* NiTiO₃ in #148: PBEsol+DMFT largest long-lived d-shell local moment in the paramagnetic state 1.853 μ_B, maximum instantaneous local moment of a d shell 1.896 μ_B
* Sr₂ZrTiO₆ in #123: LDA+U volume 12.8 A^3/atom
* Ni8B3C in P422, +1.2% biaxial strain in the (110) plane: r2SCAN strain component in the direction normal to (110) -0.959 %
* LaMnSi₂ in #63: PBEsol+DMFT largest long-lived d-shell local moment in the paramagnetic state 2.001 μ_B, maximum instantaneous local moment of a d shell 2.655 μ_B
* VCdBr4 in C2/m, spins parallel: DSH maximum site-projected spin moment 2.725 μ_B
* Li₆PO₅I in #216, +3% biaxial strain in the (001) plane, other dimensions held: r2SCAN E(ε) − E(0) 7.675 meV/atom, mean in-plane stress σ∥ (positive = tensile) 3.963 GPa
* VSnO4 in I41md, spins up-down-up-down: PBEsol average nearest-neighbor distance 1.939 Å
* Ta₆W₅Mo in #71: PBEsol volume 16.5 A^3/atom
* Cs₅AuAs₂ in #166: PBEsol softest optical mode frequency at q = 0 (negative if unstable) 30.00 1/cm
* RbN₃ in #166: rSCAN (remark: doubtful) directional harmonic mean hole mass ⟨1/mh*⟩⁻¹ 2.241 mₑ
* VCo3B2 in P6/mmm: optB88-vdW near-Fermi-level density of states (DOS, window half-width ≈ 0.2 eV) 0.819 states/eV per atom
* Mn2FeCoC4 in I-4, -3.6% uniaxial strain along [001]: r2SCAN computed energy gap 0.00 eV